First-principles data

[r2SCAN] ordered PdIn0.5Ga2.5 [Immm]: volume = 17.4 Å³ per atom
[r²SCAN+rVV10] HfCe2K3S6 [C2/m]: volume = 25.8 Å³ per atom
[r²SCAN+rVV10] Y10Sb3Se7 [C2/m]: volume = 25.4 Å³ per atom
[r²SCAN+rVV10] ZnSb2F8 [C2/m]: volume = 14.1 Å³ per atom
[r2SCAN] AgYAs2 [I4/mmm]: volume = 20.6 Å³ per atom
[r2SCAN] InPt6Zr [P4/mmm]: volume = 16.2 Å³ per atom
[r2SCAN] GaTl2CsF6 [R-3m]: volume = 20.9 Å³ per atom
[r2SCAN] InAu10Ba [Pmmm]: volume = 21.4 Å³ per atom
[r2SCAN] GaZn4Ag4 [I4/mmm]: volume = 15.7 Å³ per atom
[r2SCAN] USc3S6 [P2_1/m]: volume = 20.6 Å³ per atom
[r²SCAN+rVV10] ThAgLi2Cl8 [P-1]: volume = 24.3 Å³ per atom
[r2SCAN] TlHSO4 [P2_1/m]: volume = 14.3 Å³ per atom